DFT results

r²SCAN+rVV10 run on Cs₅P₂I₂ in Cmce, #64 finished: heat of formation = -1.07 eV atom⁻¹
r²SCAN+rVV10 run on Y₆Sb₃AsS₂ in C2/m, #12 finished: average Bader volume per Y atom = 16.1 Å3, average Bader volume per Sb atom = 39.4 Å3, average Bader volume per As atom = 34.1 Å3, average Bader volume per S atom = 29.7 Å3
r²SCAN+rVV10 run on FrH2 in C2/m finished: shortest H–H distance = 0.76 angstrom, minimum Fr–H interatomic distance = 3.10 angstrom
DFT (r2SCAN) run on LaEuRu₄Si₄ in P4/mmm, #123 finished: minimum Ru–Si interatomic distance = 2.37 angstrom, minimum Eu–Ru interatomic distance = 3.25 angstrom, minimum La–Ru interatomic distance = 3.27 angstrom
DFT (r2SCAN) run on Hf₂Sn in Pnma, #62 finished: heat of formation = -0.36 eV atom⁻¹
r²SCAN+U+rVV10 run on ordered VI₁.₅Br₁.₅ in Pm, #6 finished: average Bader volume per V atom = 10.7 Å3, average Bader volume per I atom = 43.5 Å3, average Bader volume per Br atom = 35.8 Å3
DFT (r2SCAN) run on LaGaO₃ in Imma, #74 finished: crystallographic density Dx = 7.23 g cm⁻³ [experiment: LaGaO3 (perovskite, Pnma): density = 7.208 g/cm³ (from unit-cell volume)]
r²SCAN+U run on Gd₃Cu₂CmO₈ in P4mm, #99 finished: unsigned on-site spin magnetic moment (Gd, w/ SOC) = 6.82 Bohr magnetons, unsigned on-site spin magnetic moment (Cu, w/ SOC) = 0.54 Bohr magnetons, size of the spin moment μS per curium atom with spin-orbit interaction included = 6.12 Bohr magnetons
DFT (r2SCAN) run on La4FeIn in Immm finished: atomic volume = 30.4 Å³ per atom
DFT (r2SCAN) run on YIr2Al5 in Immm finished: density of states at the Fermi level with spin-orbit coupling = 0.42 per eV per atom, spin-orbit-corrected cohesive energy E_coh = 5.16 eV atom⁻¹
DFT (r2SCAN) run on U₂SiO₈·2H₂O in Fddd, #70 finished: calculated smallest direct band-gap energy Eg,dir = 2.41 eV, calculated fundamental gap including spin–orbit effects = 2.03 eV
DFT (r2SCAN) run on CuVF₆ in I4/mmm, #139 finished: minimum V–F interatomic distance = 1.78 angstrom, minimum Cu–F interatomic distance = 1.90 angstrom